At the DFT-PBEsol level, Mg₂CoZn₂Hg in C2/m (on the lattice of Mg2CoZn2Cu) shows a density of states N(E) averaged over approximately EF ± 0.2 eV of 0.448 states/eV per atom.
At the DFT-PBEsol level, LaCuTe in P4/nmm shows a density of states N(E) averaged over approximately EF ± 0.2 eV of 0.157 states/eV per atom.